With LAK, we obtain for AsIr2SbTe2 (space group P21) a computed energy gap of 0.94 eV. With r2SCAN, we obtain for CdHg2S3 (space group I-4m2) a lattice parameter a of 4.187 Å and a c lattice constant of 17.68 Å. Calculations on a silicon atom occupying a nitrogen lattice site (next to 1 Al, 4 Sc and 1 Y) in AlN4Sc2Y (space group Cmmm) (1 in 16) with r²SCAN+SOC yield a ΔE_sub of 7.13 eV. With MACE-MPA-0 (machine-learned potential), we obtain for CdMgSSe (space group Pmc21) a G_Hill of 15.73 GPa, a Young's modulus (Voigt–Reuss–Hill average) of 42.34 GPa, a ν_VRH of 0.346, a longitudinal sound speed in the polycrystalline material of 4.166 km s⁻¹, a S-wave velocity of the polycrystalline material of 2.023 km s⁻¹ and a Debye temperature from elastic constants of 226.2 K. Calculations on the (100) face of CNaNpO5 (space group Pmn21) (4.9 Å film) with HISS yield a computed energy gap of 4.76 eV. With r²SCAN+SOC, we obtain for the (010) face of PdSeTe (space group P21/m) (5.9 Å film) a computed energy gap of 0.00 eV. Calculations on FeGaIrTi (space group F-43m) with HSE12s yield a computed direct gap Eg,dir of 1.970 eV. Calculations on the (110) face of Au2V3 (space group I4/mmm) (4.3 Å film) with PBEsol yield a work function of 4.65 eV. Calculations on the (001) face of epsilon-dititanium nitride (space group P42/mnm) (6.0 Å film) with BLYP yield a density of states within about 0.2 eV of the Fermi energy of 1.044 states/eV per atom. With r2SCAN, we obtain for the (101) face of AuPtSn4 (space group P4/mmm) (3.8 Å film) a surface formation energy of 0.50 J/m2. Calculations on La2MgP2 (space group P4/mbm) with r²SCAN+SOC (remark: doubtful: it includes the strain energy of another functional's geometry) yield an E_f of -1.34 eV per atom. With HISS, we obtain for a sheet of nickel disulfide (space group P21/c) (1 layer) a computed direct gap Eg,dir of 3.345 eV.